MACE-MPA-0 (machine-learned potential) run on TaTi2SiC4 in #156, [0001] axis strained uniaxially by -0.8% (remark: without LO-TO splitting) finished: highest-frequency Γ mode without LO–TO splitting = 595 cm⁻¹
DFT-PBEsol run on MgZnSSe in P63mc, at 4 GPa (remark: without LO-TO splitting) finished: highest-frequency Γ mode without LO–TO splitting = 385 cm⁻¹
DFT-PBEsol run on MnBeZn2O4 in I-42m, -0.8% uniaxial strain along [110] (remark: without LO-TO splitting) finished: highest-frequency Γ mode without LO–TO splitting = 666 cm⁻¹
DFT-r2SCAN run on Zn3TeS2 in #24 (remark: without LO-TO splitting) finished: highest-frequency Γ mode without LO–TO splitting = 323 cm⁻¹
DFT-PBEsol run on ScAlPAs in P-4m2 (remark: without LO-TO splitting) finished: highest-frequency Γ mode without LO–TO splitting = 403 cm⁻¹
PET-OMat-S (machine-learned potential) run on LuRhH6 in R-3m (remark: without LO-TO splitting) finished: highest-frequency Γ mode without LO–TO splitting = 2027 cm⁻¹
DFT-PBEsol run on IrWO5 in #38 (remark: without LO-TO splitting) finished: highest-frequency Γ mode without LO–TO splitting = 943 cm⁻¹
rVV10 run on W3MoSe2Te6 in P3m1 (remark: without LO-TO splitting) finished: highest-frequency Γ mode without LO–TO splitting = 275 cm⁻¹
rVV10 run on rock-salt YN in Fm-3m, +1.2% shear strain between [001] and [110] (remark: without LO-TO splitting) finished: highest-frequency Γ mode without LO–TO splitting = 189 cm⁻¹
PET-OMat-S (machine-learned potential) run on Sr3FeCu2O6 in #12 (remark: without LO-TO splitting) finished: highest-frequency Γ mode without LO–TO splitting = 513 cm⁻¹
DFT (LDA) run on ordered PbCdS1.5Te0.5 in #8 (remark: doubtful: it relaxed to a cell whose proportions differ from the given one's by over 8%; without LO-TO splitting) finished: highest-frequency Γ mode without LO–TO splitting = 233 cm⁻¹
DFT-PBEsol run on CsRbTe in #216 (remark: without LO-TO splitting) finished: highest-frequency Γ mode without LO–TO splitting = 79 cm⁻¹